Within r2SCAN, Zn substituting for Au in Ba5Au2O8 (I4/mmm) (1 in 4) is found to have a net spin moment of the cell of 1 μB and a largest spin moment on one atom of 0.186 μB.
A 2D form of CoSeBr (C2/m) (1 monolayer) was studied in HISS, where its calculated smallest direct gap equals 2.737 eV and its hole mass (harmonic mean over directions) equals 0.636 m_e.
Within r2SCAN, Y4ScAs5 (I4/m) is found to have a formation energy of -1.78 eV per atom.
Within SCAN+rVV10, Gd2Ge2O7 (C2/m) is found to have an electron effective mass of 0.41 electron masses.
Within LDA, CsZnInP2 (C2/m) is found to have an electron effective mass of 0.32 electron masses.
The (101) surface of Ni5Cu (P4/mmm) (4.8 Å film) was studied in MEAM (force field), where its surface energy equals 1.82 J/m².
Within r2SCAN, Zn17BS18 (R3m) (remark: doubtful: the moment doesn't fit the electron count, so bands are partly filled on this k-mesh) is found to have a largest spin moment on one atom of 0.104 μB.
MnFe5Ni4 (P4mm) was studied in SevenNet-l3i5 (machine-learned potential), where its formation energy equals -0.04 eV per atom.
A neutral Cu-site vacancy (V_Cu) (next to 6 In and 3 Sc) in ScCuIn (P31m) (27-atom cell, chemical potentials of the pure elements) was studied in HSE06 (remark: doubtful: it includes the strain energy of another functional's geometry), where its formation energy equals 0.37 eV.
Within MACE-MPA-0 (machine-learned potential), Hf3Zr3CoSb2 (P-62m) is found to have a bulk modulus of 122 GPa.
Substitutional Pb on the In site (Pb_In) (next to 1 In and 3 S) in In3GaSeS3 (Pm) (1 of 12 replaced) was studied in PBEsol (remark: doubtful: it relaxed to a cell whose proportions differ from the given one's by over 8%), where its substitution energy equals 1.04 eV.
Within CAM-B3LYP, Ba3SeF3 (R-3) (remark: doubtful) is found to have a calculated widest gap near the Fermi level of 3.397 eV.
the MgHg3S3Se (11-20) surface (R3m) (film 6.3 angstroms in thickness) was studied in HISS+SOC, where its calculated band gap equals 2.36 eV.
Ti2CrPt2CuAl2 (P-4m2) was studied in HSE06, where its density of states within about 0.4 eV of the Fermi level equals 0.264 states/eV per atom.
Within r2SCAN+D3(BJ), a neutral As-site vacancy (V_As) (site 2 of 4) in In6GaAs7 (I-4m2) (28-atom cell, chemical potentials of the pure elements) is found to have a formation energy of 2.87 eV.
La4Pd3PtGe4N4 (I-42m) was studied in PET-OMat-S (machine-learned potential), where its bulk modulus equals 118 GPa.
the Zr4PtCu (110) surface (P4/mmm) (film 7.0 angstroms in thickness) was studied in MACE-MPA-0 (machine-learned potential), where its surface energy equals 1.56 J/m².
Within PBEsol, Cd substituting for In in AgZn2InTe4 (I-42m) (1 in 4) (remark: doubtful) is found to have a net spin moment of the cell of 0.162 μB and a largest spin moment on one atom of 0.014 μB.
A neutral Mg-on-Ti antisite in MgTi3C (Pm-3m) (40-atom cell) was studied in r2SCAN, where its density of states within about 0.4 eV of the Fermi level equals 0.591 states/eV per atom.
Within PET-MAD-S 1.6 (machine-learned potential), Ba2Pd6SiAs (R-3m) is found to have a bulk modulus of 97 GPa.
Se substituting for O in MgHOF (Pnma) (1 in 8) was studied in r2SCAN, where its calculated widest gap near the Fermi level equals 3.708 eV and its calculated gap between filled and empty levels equals 3.708 eV.
Substitutional S on the N site (S_N) in LaIr2B2N (I4/mmm) (1 of 5 replaced) was studied in r2SCAN, where its density of states within about 0.4 eV of the Fermi level equals 0.154 states/eV per atom.
Within PET-MAD-S 1.6 (machine-learned potential), a neutral Cu-site vacancy (V_Cu) in MgScPtCu (F-43m) (32-atom cell, chemical potentials of the pure elements) is found to have a formation energy of 0.21 eV.
Within PBEsol, a 2D form of W2SnS4Se2 (remark: doubtful) is found to have an electron affinity of 5.10 eV.
A neutral C-site vacancy (V_C) (next to 2 Si and 2 Ti) in TiSiC2 (P-4m2) (supercell of 32 atoms) was studied in PBEsol (remark: doubtful), where its net spin moment of the cell equals 0.217 μB and its largest spin moment on one atom equals 0.027 μB.
Within PET-OMat-S (machine-learned potential), substitutional Zn on the Al site (Zn_Al) (site 2 of 2) in In3Al2As2Sb3 (Cm) (1 of 6 replaced) is found to have a substitution energy of 0.28 eV.
Within PBEsol, a neutral Hf interstitial in Hf3Si2 (P4/mbm) (30-atom cell, Hf-rich) is found to have a formation energy of 5.54 eV.
Within PBEsol, a neutral Cu-site vacancy (V_Cu) (site 2 of 3) in Sr2Cu4AsSb3 (P-4m2) (supercell of 30 atoms) is found to have a density of states within about 0.4 eV of the Fermi level of 0.328 states/eV per atom.
A neutral Au-site vacancy (V_Au) in YAuBi2 (C2/m) (32-atom cell, chemical potentials of the pure elements) was studied in r2SCAN, where its formation energy equals 0.28 eV.
Within B3LYP, TiVO3 (R3c) is found to have a calculated widest gap near the Fermi level of 1.334 eV, a calculated gap between filled and empty levels of 1.334 eV and a largest spin moment on one atom of 2.246 μB.
LaNi2SbN (Cmcm) was studied in PBEsol, where its calculated band gap equals 0.00 eV.
Ti4AlC3 (P63/mmc) was studied in r2SCAN, where its density of states within about 0.4 eV of the Fermi level equals 0.266 states/eV per atom.